Computed values

a-In–Ga–Zn–O with cation ratio In:Ga:Zn = 3:1:1, In atom (bonded to 6 O at 2.11 to 2.36 Å), no defects, quench #5; r2SCAN with semicore states (remark: such values missed their lab check, which had only other elements; a learned potential made the glass; the sign means little, as η is near 1); quadrupole coupling C_Q of ¹¹⁵In: 171 MHz
amorphous In-Ga-Zn oxide (In:Ga:Zn = 2:1:1), In atom (bonded to 6 O; 4.00 Å from the defect) at interstitial H (charge -1; as a hydroxyl; nearest metals Zn at 2.6 Å, Ga at 2.7 Å, In at 2.7 Å, In at 2.7 Å and Zn at 3.1 Å); LAK on r2SCAN geometries (remark: such values missed their lab check, which had only other elements; a learned potential made the glass; it may ionize in a larger cell; metals trap two of the electrons, and in HSE06 such forms are almost never as stable as charge +1); quadrupole coupling C_Q of ¹¹⁵In: -95 MHz
amorphous InGaZnO4 of low density (5.53 g/cm³), In atom (bonded to 5 O; 3.28 Å from the defect) at an O vacancy with one H 2.7 Å away (charge -1; as H on metal; the missing O was bonded to 2 In and 1 Zn; the metals nearest to the vacant site are Zn at 1.7 Å, In at 1.7 Å, In at 2.3 Å, Zn at 3.2 Å and In at 3.3 Å); LAK on r2SCAN geometries (remark: such values missed their lab check, which had only other elements; a learned potential made the glass; metals trap two of the electrons, and in HSE06 such forms are almost never as stable as charge +1); quadrupole coupling C_Q of ¹¹⁵In: -398 MHz
amorphous InZnO_x (In/Zn = 2/1), In atom (bonded to 6 O; 2.48 Å from the defect) at interstitial H (charge +1; as a hydroxyl; nearest metals Zn at 2.4 Å, In at 2.5 Å, Zn at 2.5 Å, In at 2.9 Å and Zn at 3.1 Å); LAK on r2SCAN geometries (remark: such values missed their lab check, which had only other elements; a learned potential made the glass); quadrupole coupling C_Q of ¹¹⁵In: -113 MHz
amorphous InZnO_x (In/Zn = 1/5), In atom (bonded to 5 O; 3.17 Å from the defect) at interstitial H (charge -1; as a hydroxyl; nearest metals Zn at 2.4 Å, Zn at 2.5 Å, Zn at 2.7 Å, Zn at 2.8 Å and In at 2.8 Å); HSE06 on r2SCAN geometries (remark: such values missed their lab check, which had only other elements; a learned potential made the glass; it may ionize in a larger cell; metals trap two of the electrons, and in HSE06 such forms are almost never as stable as charge +1; includes a lasting rearrangement of the glass); quadrupole coupling C_Q of ¹¹⁵In: -230 MHz
amorphous In-Ga oxide (In:Ga = 2:1), In atom (bonded to 6 O at 2.08 to 2.36 Å) (the higher in coupling of 2 such), defect-free, quenched sample 4; r2SCAN with semicore states (remark: such values missed their lab check, which had only other elements; a learned potential made the glass; the sign means little, as η is near 1); quadrupole coupling C_Q of ¹¹⁵In: 151 MHz
amorphous InGaO_x (In/Ga = 1/2), In atom (bonded to 6 O at 2.08 to 2.38 Å), no defects, quench #8; LAK on r2SCAN geometries (remark: such values missed their lab check, which had only other elements; a learned potential made the glass); quadrupole coupling C_Q of ¹¹⁵In: 195 MHz
amorphous In-Ga-Zn oxide (In:Ga:Zn = 1:3:6), In atom (bonded to 5 O; 3.73 Å from the defect) at an O vacancy with one H 4.0 Å away (charge -1; as H on metal; the missing O was bonded to 2 Ga and 2 Zn; the metals nearest to the vacant site are Ga at 1.3 Å, Zn at 1.8 Å, Zn at 2.0 Å, Zn at 3.1 Å and Ga at 3.6 Å); LAK on r2SCAN geometries (remark: such values missed their lab check, which had only other elements; a learned potential made the glass; metals trap two of the electrons, and in HSE06 such forms are almost never as stable as charge +1; includes a lasting rearrangement of the glass); quadrupole coupling C_Q of ¹¹⁵In: 248 MHz
a-In–Ga–Zn–O with cation ratio In:Ga:Zn = 2:3:1, In atom (bonded to 5 O at 2.06 to 2.18 Å), no defects, quench #7; r2SCAN with semicore states (remark: such values missed their lab check, which had only other elements; a learned potential made the glass); quadrupole coupling C_Q of ¹¹⁵In: 117 MHz
amorphous In-Ga oxide (In:Ga = 3:1), In atom (bonded to 6 O at 2.08 to 2.52 Å), defect-free, quenched sample 7; r2SCAN with semicore states (remark: such values missed their lab check, which had only other elements; a learned potential made the glass); quadrupole coupling C_Q of ¹¹⁵In: -155 MHz
amorphous In-Ga-Zn oxide (In:Ga:Zn = 3:1:2), In atom (bonded to 6 O; 3.89 Å from the defect) at an O vacancy holding one H (charge +1; as H on metal; the missing O was bonded to 1 In and 2 Zn; nearest metals Zn at 1.9 Å, Zn at 2.0 Å, In at 2.1 Å, In at 3.3 Å and Ga at 3.4 Å); HSE06 on r2SCAN geometries (remark: such values missed their lab check, which had only other elements; a learned potential made the glass); quadrupole coupling C_Q of ¹¹⁵In: -112 MHz
amorphous InZnO_x (In/Zn = 1/2), In atom (bonded to 6 O; 3.84 Å from the defect) at an O vacancy (charge 0; the missing O was bonded to 2 In and 1 Zn; nearest metals In at 1.6 Å, Zn at 1.6 Å, In at 2.1 Å, Zn at 2.9 Å and Zn at 3.2 Å); HSE06 on r2SCAN geometries (remark: such values missed their lab check, which had only other elements; a learned potential made the glass; the sign means little, as η is near 1); quadrupole coupling C_Q of ¹¹⁵In: 184 MHz
amorphous InZnO_x (In/Zn = 5/1), In atom (bonded to 5 O; 3.71 Å from the defect) at an O vacancy (charge 0; the missing O was bonded to 3 In and 1 Zn; nearest metals In at 2.0 Å, In at 2.2 Å, In at 2.5 Å, Zn at 3.3 Å and In at 3.5 Å); LAK on r2SCAN geometries (remark: such values missed their lab check, which had only other elements; a learned potential made the glass; it may ionize in a larger cell; the sign means little, as η is near 1); quadrupole coupling C_Q of ¹¹⁵In: 115 MHz
a-In–Ga–Zn–O with cation ratio In:Ga:Zn = 3:2:1, In atom (bonded to 6 O; 3.75 Å from the defect) at interstitial H (charge -1; as H on metal; nearest metals In at 1.8 Å, In at 2.2 Å, Ga at 3.0 Å, Zn at 3.6 Å and In at 3.7 Å); r2SCAN (remark: such values missed their lab check, which had only other elements; a learned potential made the glass; usually not the lowest form at this charge; includes a lasting rearrangement of the glass); quadrupole coupling C_Q of ¹¹⁵In: 294 MHz; field-gradient asymmetry η: 0.25
amorphous In-Ga-Zn oxide (In:Ga:Zn = 10:1:1), In atom (bonded to 5 O; 3.06 Å from the defect) at interstitial H (charge -1; as H on metal; nearest metals In at 1.7 Å, In at 2.0 Å, In at 3.1 Å, In at 3.5 Å and Ga at 3.7 Å); LAK on r2SCAN geometries (remark: such values missed their lab check, which had only other elements; a learned potential made the glass; usually not the lowest form at this charge); quadrupole coupling C_Q of ¹¹⁵In: 326 MHz
amorphous In-Ga-Zn oxide (In:Ga:Zn = 5:1:3), In atom (bonded to 6 O at 2.05 to 2.51 Å), defect-free, quenched sample 5; LAK on r2SCAN geometries (remark: such values missed their lab check, which had only other elements; a learned potential made the glass); quadrupole coupling C_Q of ¹¹⁵In: 247 MHz